Computed values

formula, space group, system, functional, remark, result
isolated neutral O–I diatomic system, -, "lowest electronic state found, head-on collision, by centre-of-mass energy", scalar-relativistic CCSD(T), not checked against measurements, apsis of the collision at 1000 eV 0.4747 Å; apsis of the collision at 3000 eV 0.3074 Å
"a 6-atom Rh cluster on TiN(111), with a full layer of NH in the places of the next N", -, "lowest form found, unreacted with the surface", DFT (PBEsol), the same calculation in r2SCAN+rVV10 missed its lab check; rests on an intact structure that is metastable against reacting with the surface; an idealized termination, energy per atom to break the cluster up completely into isolated adatoms on the surface 0.59 eV; ΔE per atom relative to bulk metal 2.44 eV; mean adsorption energy per atom relative to free atoms (positive = exothermic) 4.24 eV; energy cost of dividing into two surface-bound clusters with 4 and 2 atoms 2.62 eV
a parallel bilayer of InSe in AbbA BccB stacking, -, "at +4% biaxial strain, sites lettered from the bottom, anions in capitals", HSE06 on r2SCAN+rVV10 geometries, not checked against measurements, electrostatic potential offset Δφ of the upper layer relative to the lower (averaged over atomic positions) 29.7 mV
"W (110), bare", -, "reaction HfCp(NMe2)3 → C11H22HfN3* + H* (by C-H scission; HfCp(NMe2)3 = (cyclopentadienyl)tris(dimethylamido)hafnium) at a full inhibitor layer of N,N-dimethylaniline (bound by PhNMe2 → C8H10N* + ½ H2; 2.0 per nm²), less one molecule per cell,, 1.48 nm² cell, gas at 10 Pa", transition-state theory on optB88-vdW//r2SCAN+rVV10, not checked against measurements; assumes that the H is carried off; with estimated vibrations, "log₁₀ of the net reaction rate per surface site (s⁻¹) at 150 °C, side reactions ignored 4.1; log₁₀ of the net reaction rate per surface site (s⁻¹) at 250 °C, side reactions ignored 4.1; log₁₀ of the net reaction rate per surface site (s⁻¹) at 350 °C, side reactions ignored 3.9"
wurtzite AlN with Nd on 25% of the cation sites, -, "stress-free, one quasi-random Al36Nd12N48 cell", HSE06 hybrid DFT, not checked against measurements, lattice parameter a 3.305 Å; lattice constant c 5.227 Å
Zr single atom on defective free-standing 1H-MoS2 monolayer with one missing Mo atom, -, -, rev-vdW-DF2 on r2SCAN+rVV10 geometries, the same calculation in r2SCAN+rVV10 missed its lab check, "binding strength at the deepest site, measured from the isolated atom (positive if bound) 13.73 eV; energy at the most stable site relative to an adatom on the pristine sheet -10.33 eV"
"indium zinc oxide (amorphous, 2 In per 1 Zn)", -, "Zn atom (bonded to 5 O; to 4 O without the defect; 2.00 Å from the defect) at an O vacancy (charge +2; the missing O was bonded to 1 In and 3 Zn; nearest metals Zn at 2.0 Å, Zn at 2.0 Å, Zn at 2.3 Å, In at 2.7 Å and In at 3.3 Å)", LAK on r2SCAN geometries, such values missed their lab check; a learned potential made the glass, C_Q(⁶⁷Zn) -15.1 MHz
gallium(III) nitride (GaN), -, "substitutional Li impurity at the Ga site (LiGa), charge 0, spin 1, about Cs symmetry, nucleus: Ga with 4 N at 1.94 to 1.95 Å, 3.54 Å from the atom with the most spin", HSE06 hybrid DFT, the isotropic part lacks core polarization, isotropic hyperfine parameter a(⁶⁹Ga) -6.20 MHz; dipolar hyperfine coupling T(⁶⁹Ga) (A∥ = A_iso + 2T) 0.25 MHz
CaF2(111), -, "reaction Ca* + 2 F* + SiBr4(g) → Ca vacancy + CaFBr(g) + SiFBr3(g) at a top Ca atom (originally bonded to 7 F), 1.52 nm² cell", r2SCAN+rVV10, this method missed its lab check on which materials etch, total reaction energy per atom removed 5.62 eV
reaction Ir(SiH3)(CO)2(g) + e⁻ → Ir(CO)2⁻(g) + SiH3(g), -, -, PBE0-D3(BJ)//ωB97X-D3(BJ), not checked against measurements, thermochemical threshold at 0 K 0.77 eV
a-HfO2 with an OH site density of 6.7 sites/nm², -, "reaction O-H* + Ru(EtCp)2 → O-Ru(EtCp)* + EtCpH (Ru(EtCp)2 = bis(ethylcyclopentadienyl)ruthenium) at a full inhibitor layer of acetic acid (bound by AcOH + OH* → C2H3O2* + H2O; 6.7 per nm²), less one molecule per cell,, 1.19 nm² cell, gas at 10 Pa", transition-state theory on r2SCAN+rVV10, "not checked against measurements; a surface atom is drawn up, over an unknown barrier; one patch of a glass that a learned potential made; other bonds change too; with estimated vibrations", k_B T² d ln k_des/dT for the gaseous product at 250 °C 1.07 eV; log10 of the pre-exponential of the product desorption step in s⁻¹ at 250 °C 18.7; decadic logarithm of the rate constant for release of the gaseous product from the surface in s⁻¹ at 250 °C 8.4
SiO2 on diamond(111), -, O atom (bonded to 2 Si at 1.61 to 1.62 Å with an angle of 136°; 5.2 Å into the amorphous SiO2 from the interface) in a stack, HSE06 hybrid DFT, one small model of the interface, ground-state intrinsic atomic orbital (IAO) charge on the oxygen atom -0.92 e
bare (111)-oriented iridium surface, -, "N atom (in C6H18N3Sn; bonded to 2 C and Sn) of reacted Sn(NMe2)4 (split into C6H18N3Sn (on Ir) and C2H6N (on Ir)), coverage 0.98 per nm²", r2SCAN+rVV10, other products may be lower, interatomic distance between bonded N and C atoms 1.45 Å; interatomic distance between bonded N and Sn atoms 2.06 Å; perpendicular height above the outermost heavy atom of the adsorbate-free substrate 4.4 Å
tetragonal Y5Ni2Bi, I4/mcm, r2SCAN structure, r2SCAN with spin–orbit coupling, -, average carrier speed at the Fermi level 2.13 ×10⁵ m/s
"dissociative electron ionisation of an isolated GeFBr3 molecule giving neutral GeFBr2, Br⁺ and 2 outgoing electrons", -, -, PBE0-D3(BJ)//ωB97X-D3(BJ), not checked against measurements, thermochemical threshold at 0 K 14.88 eV
perovskite SrTiO3 with 2 substitutional Al_Ti and 1 V_O in 4 formula units, -, "lowest arrangement found, stress-free, space group P4/mmm, pseudocubic axes a ≤ b ≤ c, single domain at 0 K and fixed strain", r2SCAN+rVV10 with PBEsol's Born charges and ε∞, this method missed its lab check; omits the quantum motion that keeps real SrTiO3 non-polar, dielectric constant along c between fields of ±1 MV/cm 66.6; induced polarization along c at 1 MV/cm 5.81 μC/cm2; energy storage density at 1 MV/cm along c 2.81 J/cm³
standard-density a-SiO2 network prepared by the bond-switch technique, -, "reaction Si-O + NH3 → Si-NH2 + H-O of one molecule with one Si-O bond, mean over 3 typical bonds", r2SCAN+rVV10, "barely checked against measurements; the glass is a bond-switching model; probably about 0.2 eV too low, to judge by coupled cluster on molecules; at some sites the attacked bond doesn't fully break", reaction barrier measured from the free molecule and the empty glass 1.85 eV
α-Al3Y, -, -, r2SCAN meta-GGA, not checked against measurements, "λ_e-ph 0.271; electron–phonon transport coupling parameter λ_tr for current along a 0.268; λ_tr,c 0.284; logarithmically averaged phonon energy ħω_log 23.0 meV"
V_O+H complex in a-InZnO with In:Zn = 1:5, -, mean over 6 sites with 4 Zn around the site, HSE06 hybrid DFT, a learned potential made the glass; not checked against measurements, "reaction energy (eV/H) for vacancy filling from gaseous H2, empty q = 0, filled q = +1, Fermi level pinned at the CBM, negative = favorable -0.84 eV; reaction energy (eV/H) for vacancy filling from gaseous H2, empty q = +2, filled q = +1, Fermi level pinned at the CBM, negative = favorable -0.37 eV"
"Ce-substituted Pca2₁ HfO2, 6.25% of cation sites", -, "clamped to the polar phase's (001) plane at -1% biaxial strain, in its own lowest orientation, one quasi-random Hf30Ce2O64 cell", r2SCAN+rVV10, -, "cell volume divided by the number of cation sites 33.16 Å³; average polar anion displacement relative to the fluorite structure 0.286 Å; (σ_xx + σ_yy)/2 with z along the plane normal, tensile positive -4.9 GPa"
a-InGaZnO4 obtained at a quenching rate of 270 K ps⁻¹, -, "O atom (bonded to 1 In, 1 Ga and 2 Zn; 3.09 Å from the defect) at an O vacancy (charge +2; the missing O was bonded to 3 In; nearest metals In at 2.3 Å, In at 2.5 Å, In at 2.7 Å, In at 3.2 Å and Ga at 3.5 Å)", r2SCAN meta-GGA, "not checked against measurements; a learned potential made the glass; without the cell's charged background, about 0.2 eV higher per unit of positive charge; with the core hole its sign may differ", initial-state O 1s core-level shift (CLS) from the mean O binding energy in the defect-free film 0.35 eV; initial-state O 1s core-level binding energy shift relative to the same atom in the defect-free structure -0.01 eV
Mg in place of one Pd atom 4.5 Å below the Pd(111) surface, -, -, BEEF-vdW on rescaled rev-vdW-DF2 geometries, the same calculation in rev-vdW-DF2 missed its lab check on pure metals, substitution energy of Mg for Pd relative to bulk Mg and bulk Pd -2.19 eV
beta-trisilicon tetranitride, P63/m, "interstitial N (N_i), charge 0, C1 but nearly Cs symmetry, atom: the defect's N, with 1 N and 2 Si as neighbours", r2SCAN meta-GGA, -, highest local vibrational mode (LVM) frequency with only this atom allowed to move 1203 cm-1; second-highest vibrational wavenumber from the single-atom partial Hessian (all other atoms frozen) 699 cm-1; Einstein wavenumber along the softest principal axis (all other atoms fixed) 335 cm-1
sapphire (aluminium oxide), -, "C–O complex (C_Al–O_i), charge 0, spin 1/2, about C1 symmetry, nucleus: O with 1 C at 1.32 Å and 2 Al at 1.93 to 1.98 Å, 3.45 Å from the atom with the most spin", HSE06 hybrid DFT, "this charge is never the stable one; the sign means little, as η is near 1", ¹⁷O quadrupole coupling constant 8.10 MHz; EFG asymmetry (V_xx − V_yy)/V_zz 0.96